Calculated properties

r²SCAN predicts that the (010) surface of monoclinic AlInN5Sc3 (#8) (thickness t = 4.5 Å) (remark: doubtful: it includes the strain energy of another functional's geometry) has a surface energy γ of 1.08 J/m^2.
PET-MAD-S 1.6 (machine-learned potential) predicts that the (100) surface of γ-CuTi (#129) (thickness t = 9.4 Å) has a surface energy γ of 2.34 J/m^2.
LDA predicts that the (10-10) surface of wurtzite zinc sulphide (#186) (thickness t = 16.2 Å) has a surface energy γ of 0.60 J/m^2.
GGA-PBEsol gives the (11-20) surface of trigonal FeMnNi (#156) (thickness t = 3.6 Å) (remark: doubtful) a surface energy γ of 3.22 J/m^2.
GGA-PBE gives the (11-20) surface of rhombohedral scandium aluminate (#161) (thickness t = 7.6 Å) (remark: doubtful: it includes the strain energy of another functional's geometry) a surface energy γ of 1.36 J/m^2.
GGA-PBEsol gives the (11-20) surface of rhombohedral BrCuHLi (#160) (thickness t = 3.8 Å) (remark: doubtful: it includes the strain energy of another functional's geometry) a surface energy γ of 0.16 J/m^2.
PET-OMat-S (machine-learned potential) gives the (100) surface of monoclinic Fe5Mn (#10) (thickness t = 7.2 Å) a surface energy γ of 2.77 J/m^2.
r2SCAN+rVV10 gives the (001) surface of orthorhombic GaPd2 (#62) (thickness t = 7.8 Å) (remark: doubtful: it includes the strain energy of another functional's geometry) a surface energy γ of 1.84 J/m^2.
GGA-PBEsol gives the (010) surface of orthorhombic CoCuV (#44) (thickness t = 14.0 Å) a surface energy γ of 3.10 J/m^2.
GGA-PBEsol predicts that the (10-10) surface of trigonal Cd3SSe2 (#164) (thickness t = 10.2 Å) has a surface energy γ of 0.64 J/m^2.
PET-OMat-S (machine-learned potential) gives the (100) surface of orthorhombic AsNbPTa (#44) (thickness t = 6.7 Å) a surface energy γ of 2.31 J/m^2.
r²SCAN predicts that the (010) surface of delta-cesium lead triiodide (#62) (thickness t = 4.8 Å) (remark: doubtful: it includes the strain energy of another functional's geometry) has a surface energy γ of 0.13 J/m^2.
MACE-MPA-0 (machine-learned potential) gives the (11-20) surface of trigonal Cu2InO4Sc (#164) (thickness t = 8.1 Å) a surface energy γ of 0.92 J/m^2.
r²SCAN gives the (11-20) surface of rhombohedral Bi2LuPt2Sc (#160) (thickness t = 9.3 Å) (remark: doubtful: it includes the strain energy of another functional's geometry) a surface energy γ of 1.12 J/m^2.
LDA gives the (100) surface of MgZn4O5 (C2/m) (13.0 Å film) (remark: doubtful: it includes the strain energy of another functional's geometry) a surface energy γ of 2.69 J/m^2.
GGA-PBE gives the (11-20) surface of rhombohedral CoIr (#166) (thickness t = 9.2 Å) (remark: doubtful: it includes the strain energy of another functional's geometry) a surface energy γ of 2.93 J/m^2.